ZrN (100) surface, bare before adsorption, with 7.2 × 10¹⁴ H atoms/cm² adsorbed, surface area of 0.84 nm² per cell
functional: r2SCAN+rVV10
remark: a rebuilt layer, which a real surface needn't reach
work function: 4.15 eV
work-function difference, modified minus unmodified surface: 1.86 eV

Al<sub>2</sub>Pt in Fm-3m, unsupported (110) film with a thickness of 1.46 nm, made, 7-atomic-layer-thick film
functional: RPBE on rescaled r2SCAN geometries
remark: this method missed its lab check on elements' work functions
work function: 4.40 eV

S/Ru(10-10) with 4.4 S atoms nm⁻² adsorbed on the originally clean surface, surface area of 0.92 nm² per cell
functional: rev-vdW-DF2//r2SCAN+rVV10
remark: r2SCAN+rVV10 missed its lab check on level shifts; r2SCAN+rVV10's magnetism here may be an artefact
work function: 4.99 eV
work-function difference, modified minus unmodified surface: -0.02 eV

W in Im-3m, unsupported (110) film with a thickness of 1.12 nm, made, slab of 5 atomic layers, ordered H adlayer (7 atoms/nm²) on the top surface
functional: PBEsol on rescaled r2SCAN geometries
remark: this method missed its lab check on elements' work functions
average work function of the top and bottom surfaces: 4.77 eV

Al<sub>2</sub>Cu in I4/mcm, unsupported (110) film with a thickness of 3.11 nm, made, 29 atomic layers, Al termination on both faces, as-cut d<sub>12</sub> = 1.35 Å to the subsurface Al layer, ordered O overlayer on the top face, coverage 4.9 atoms nm⁻²
functional: r2SCAN
remark: this method missed its lab check on elements' work functions
average work function of the top and bottom surfaces: 4.43 eV

Nb in Im-3m, free-standing [100] NW (diameter 0.46 nm), 3 atoms per unit cell
functional: RPBE on rescaled r2SCAN geometries
remark: this method missed its lab check on elements' work functions
work function: 3.34 eV

adlayer of HfCp on Hf/N-terminated HfN(100), in-plane cell area 1.54 nm²
functional: rev-vdW-DF2
Φ at 4.5 adsorbates per nm²: 2.96 eV
average net Bader charge on each adsorbate at 4.5 nm^-2: 0.07 e
Φ at 5.2 adsorbates per nm²: 3.10 eV
average net Bader charge on each adsorbate at 5.2 nm^-2: 0.03 e

PTa in I4<sub>1</sub>md, unsupported (001) film with a thickness of 0.57 nm, made, non-symmetric slab, 4 layers of atoms, tantalum-terminated upper face decorated with ordered oxygen adatoms at an areal density of 9 nm⁻²
functional: r2SCAN
remark: this method missed its lab check on elements' work functions
average work function of the top and bottom surfaces: 5.39 eV

Cu in Fm-3m, unsupported (110) film with a thickness of 1.14 nm, made, slab of 9 atomic layers, ordered Cl adlayer (5.5 atoms/nm²) on the top surface
functional: RPBE on rescaled r2SCAN geometries
remark: this method missed its lab check on elements' work functions
average work function of the top and bottom surfaces: 5.03 eV

Al<sub>3</sub>Ir in P6<sub>3</sub>/mmc, unsupported (11-20) film with a thickness of 0.43 nm, made, 2-atomic-layer-thick film
functional: PBEsol on rescaled r2SCAN geometries
remark: this method missed its lab check on elements' work functions
work function: 4.62 eV

Al<sub>3</sub>Pd<sub>2</sub> in P-3m1, free-standing [2-1-10] NW (diameter 0.76 nm), modeled as a periodic Al<sub>7</sub>Pd<sub>5</sub> cell of 12 atoms
functional: PBEsol on rescaled r2SCAN geometries
remark: this method missed its lab check on elements' work functions; partly reconstructed from the ideal cut
work function: 4.29 eV

AsNb in I4<sub>1</sub>md, unsupported (112) film with a thickness of 1.13 nm, made, non-symmetric slab, 10 layers of atoms, niobium-terminated upper face decorated with ordered chlorine adatoms at an areal density of 3.2 nm⁻²
functional: RPBE on rescaled r2SCAN geometries
remark: this method missed its lab check on elements' work functions
average work function of the top and bottom surfaces: 4.40 eV

Si<sub>2</sub>Ta in P6<sub>2</sub>22, free-standing [0001] NW (diameter 0.47 nm), modeled as a periodic Ta<sub>3</sub>Si<sub>5</sub> cell of 8 atoms
functional: RPBE on rescaled r2SCAN geometries
remark: this method missed its lab check on elements' work functions
work function: 4.37 eV

initially bare NbN(100) in which 10.3 N per nm² have been substituted by O, surface area of 0.78 nm² per cell
functional: rev-vdW-DF2//r2SCAN+rVV10
remark: a rebuilt layer, which a real surface needn't reach
work function: 4.32 eV
work-function difference, modified minus unmodified surface: 0.76 eV

(0001) facet of Ti<sub>5</sub>Si<sub>3</sub>, Si/Ti-terminated, with adsorbed CH<sub>3</sub>O, in-plane cell area 1.44 nm²
functional: rev-vdW-DF2
remark: the program warned about an electronic state
Φ at 5.6 adsorbates per nm²: 3.33 eV
average net Bader charge on each adsorbate at 5.6 nm^-2: -0.60 e

TiN (100) surface, bare before adsorption, with 16.8 × 10¹⁴ S atoms/cm² adsorbed, surface area of 0.71 nm² per cell
functional: rev-vdW-DF2//r2SCAN+rVV10
remark: a rebuilt layer, which a real surface needn't reach; the slab may be too thin
work function: 4.99 eV
work-function difference, modified minus unmodified surface: 1.81 eV